Calculated properties

* clean (110) facet of RuAl, ordered monolayer of the phosphonic acid C11H23O3P (R-PO(OH)2 → RPO3H* + ½ H2, R = undec-10-enyl), Γ = 3.19 molecules nm⁻², 2/cell: rev-vdW-DF2 (remark: this kind of calculation missed its lab check; r2SCAN+rVV10's magnetism here may be an artefact) monolayer height, measured from the uncoated surface's highest atom to the molecules' highest atom with H omitted 10.8 angstrom
* TaCl5 + PH3 → Ta(PH2)Cl4 + HCl (gas-phase protonolysis): transition-state theory with Eckart tunneling on ωB97M-V//ωB97X-D3(BJ) (remark: this method missed its lab check on rates) high-pressure-limit log₁₀(reaction efficiency per collision) at 100 °C -17.6, high-pressure-limit log₁₀(reaction efficiency per collision) at 200 °C -14.7, high-pressure-limit log₁₀(reaction efficiency per collision) at 300 °C -12.8, high-pressure-limit log₁₀(reaction efficiency per collision) at 400 °C -11.5